Calculated properties

cleavage of the Si–H bond in the silicon cluster model SiH(SiH₃)(OH)–H by HF in aqueous solution, 3 further explicit waters, etchant at 1 mol/L, associative path by DLPNO-CCSD(T)/CBS//B3LYP-D4 plus ωB97M-V/SMD solvation (remark: this method missed its lab check; the change with temperature is unreliable) => log10 of the Eyring rate constant per bond (s⁻¹) at 80 °C and 1 M etchant 0.7